Calculated properties

## NbVB2 [No. 11], P21/m order with 40% unlike pairs
DFT-r2SCAN results
D_calc: 6.701 g/cc
⟨dNN⟩: 2.072 Å

## LiAg2PCl6 [R3], -1% biaxial strain in the (0001) plane
HSE06+D3 results
average volume per atom: 33 Å³/atom